DFT results

harmonic transition-state theory on r2SCAN+rVV10//rev-vdW-DF2 run on reaction MoCp(CO)2(NO)* → MoCp(CO)2* + NO* on Mo(321) precovered with 10.8 O per nm², 1.67 nm² cell (remark: the same calculation in rev-vdW-DF2 missed its lab check on clean surfaces' barriers; may be too fast, as any rise to the separated fragments isn't counted) finished: log10 kf(200 °C) in s⁻¹ = 5.7, log10 kf(300 °C) in s⁻¹ = 7.0, log10 kf(400 °C) in s⁻¹ = 7.9, common logarithm of the reaction probability per surface collision from the gas phase at 300 °C, layer blocking not included = 0.0
collision-limit rate theory on r2SCAN-D4//ωB97X-D3(BJ) run on gas-phase reaction In(OH)2Cl + H2O → In(OH)3 + HCl (remark: the same calculation in ωB97M-V missed its lab check on rates; no saddle was found, and the real rate may be far lower) finished: log10 of the upper-bound bimolecular rate constant in cm³/(molecule·s) at 100 °C (high-pressure limit) = -21.6, log10 of the upper-bound bimolecular rate constant in cm³/(molecule·s) at 200 °C (high-pressure limit) = -19.0, log10 of the upper-bound bimolecular rate constant in cm³/(molecule·s) at 300 °C (high-pressure limit) = -17.3, log10 of the upper-bound bimolecular rate constant in cm³/(molecule·s) at 400 °C (high-pressure limit) = -16.1
r2SCAN with half a core hole run on amorphous In-Ga-Zn-O (In:Ga:Zn = 3:2:1), mean spectrum of 8 random O atoms, defect-free, quenched sample 2, 1 eV broadening, energy scale calibrated to ZnO's measured peak (remark: not checked against measurements; a learned potential made the glass) finished: σ_peak (O K-edge absorption, 1st of 2 peaks) = 0.91 Mb, peak absorption cross section at the oxygen K edge (2nd peak out of 2) = 0.96 Mb
r2SCAN run on diamond cubic Si, indium–sulfur defect pair (In_Si–S_Si), in its lowest form at each charge finished: charge-state transition level (+1/0) referenced to the VBM = 0.61 eV, shift per unit pressure of the (+1/0) defect level measured from the valence band edge, ET − EV = -5 meV/GPa, pressure derivative of the (+1/0) level depth below the conduction-band minimum = -13 meV/GPa
r2SCAN run on indium zinc oxide (amorphous, 1 In per 1 Zn), In atom (bonded to 5 O; 3.95 Å from the defect) at interstitial H (charge -1; as a hydroxyl; nearest metals Zn at 2.5 Å, In at 2.6 Å, In at 2.8 Å, Zn at 2.8 Å and In at 3.5 Å) (remark: such values missed their lab check, which had only other elements; a learned potential made the glass; it may ionize in a larger cell; metals trap two of the electrons, and in HSE06 such forms are almost never as stable as charge +1; includes a lasting rearrangement of the glass) finished: ¹¹⁵In C_Q = 170 MHz, quadrupolar asymmetry = 0.77
r2SCAN run on H diffusion along the Σ9 (114)[1-10] STGB in fcc Rh (remark: this method missed its lab check) finished: H_i migration barrier, [1-10] direction = 0.14 eV, H_i migration barrier, [22-1] direction = 0.60 eV
TASK run on V_N near the interfaces of Si3N4 on polar-terminated Al0.25Ga0.75N, 3.9 Å into the Al0.25Ga0.75N from interface 1, the metal face, (0001), of Al0.25Ga0.75N against Si3N4 (remark: one site in one model; a metastable level in HSE06; the same calculation in HSE06 missed its lab check) finished: ε(+3/+2) − E_VBM, Al0.25Ga0.75N = 0.19 eV, ε(+2/+1) − E_VBM, Al0.25Ga0.75N = 0.02 eV
PBEsol on HSE06 geometries run on alpha-quartz SiO2 (P3221), Hf on Si's site next to Zr on Si's site, charge +1, spin 1/2, about C1 symmetry, nucleus: O with 1 Si at 1.62 Å and 1 Zr at 1.90 Å, 2.52 Å from the atom with the most spin finished: isotropic ¹⁷O HFCC = -3.56 MHz, ¹⁷O anisotropic HFCC A_aniso (A∥ = A_iso + 2A_aniso) = -11.0 MHz, oxygen-17 quadrupole coupling constant (QCC) = -2.28 MHz, N↑ − N↓ in the atom's Voronoi cell = 0.067 electrons
HSE06 run on alpha-Al2O3 (R-3c, rhombohedral), iron interstitial, net spin 2 μB at charge +2 and 3 μB at charge +1, in a metastable form at charge +2 (remark: a lower electronic state was found) finished: mass-weighted lattice relaxation ΔQ between the +2 and +1 charge states = 1.31 amu^½ Å, maximum displacement of any atom between the q = +2 and q = +1 geometries = 0.14 angstrom
r2SCAN+rVV10 with HSE06 band edges + a hydrogenic model with r2SCAN's band mass run on α-Sb2Te3, antimony-site calcium, in the growth that favours it most, with chemical potentials relative to the elements of -3.83 eV for Ca and -0.33 eV for Sb (remark: an unsure finite-size correction; not checked against measurements) finished: defect formation energy at the valence band maximum (q = 0) = 0.36 eV
LAK on r2SCAN geometries run on low-density a-InGaZnO4 (ρ = 5.53 g/cm³), O atom (bonded to 3 In and 1 Zn; 3.15 Å from the defect) at an O vacancy holding one H (charge -1; as H on metal; the missing O was bonded to 3 In and 1 Zn; nearest metals Zn at 2.1 Å, In at 2.3 Å, In at 2.5 Å, In at 2.5 Å and In at 2.8 Å) (remark: such values missed their lab check; a learned potential made the glass; it may ionize in a larger cell; metals trap two of the electrons, and in HSE06 such forms are almost never as stable as charge +1) finished: ¹⁷O quadrupole coupling constant (C_Q) = -2.24 MHz
PBEsol on HSE06 geometries run on HfO2 (Pca21), La on Hf's site next to Ta on Hf's site, charge -1, spin 1/2, about C1 symmetry, nucleus: O with 1 Ta at 2.13 Å and 3 Hf at 2.14 to 2.23 Å, 2.13 Å from the atom with the most spin (remark: the electron may be partly the host's own) finished: isotropic ¹⁷O HFCC = -0.76 MHz, ¹⁷O anisotropic HFCC A_aniso (A∥ = A_iso + 2A_aniso) = -3.61 MHz, oxygen-17 quadrupole coupling constant (QCC) = -1.41 MHz, N↑ − N↓ in the atom's Voronoi cell = 0.035 electrons
rev-vdW-DF2 run on hydroxylated wurtzite ZnO(0001), with 5.6 bridging OH per nm², ordered monolayer of the aminosilane C8H21NSi (O-H* + R-SiMe2(NMe2) → O-SiMe2R* + HNMe2, R = butyl), 2.77 molecules per nm², 1 per cell (remark: not checked against measurements; the polar slab has an unscreened field) finished: reaction energy per molecule relative to the uncoated surface and gas-phase molecules (negative = favorable) = -1.13 eV, area-normalized reaction energy with respect to the uncoated substrate and the vapor (negative values favorable) = -3.1 eV/nm²
ωB97M-V//ωB97X-D3(BJ) run on the gas-phase dissociative ionization e⁻ + Ti(OMe)4(AsH3) → Ti(OMe)3(AsH3) + OCH3⁺ (rearranged) + 2 e⁻ (remark: not checked against measurements) finished: reaction threshold energy from thermochemistry at 0 K = 11.12 eV
PBEsol run on one Co atom adsorbed on two Cu monolayers grown pseudomorphically on Ru(0001) (remark: the same calculation in r2SCAN+rVV10 missed its lab check on metal adatoms; the added element's arrangement is assumed) finished: adatom binding energy relative to the free atom (negative = bound) = -3.428 eV
r2SCAN+rVV10 run on a single Ir adatom at an A step (with a square microfacet), with Ni in every second site of its edge, of Ir(111) (remark: this method missed its lab check on barriers; the adatom is metastable, as it's lower once it enters or rearranges the surface; the slab's magnetism may be an artefact; the added element's arrangement is assumed) finished: push-out barrier for step descent, from the upper edge = 0.223 eV, Ehrlich–Schwöbel barrier via atomic exchange (saddle-point energy at the step minus that on the terrace) = -0.281 eV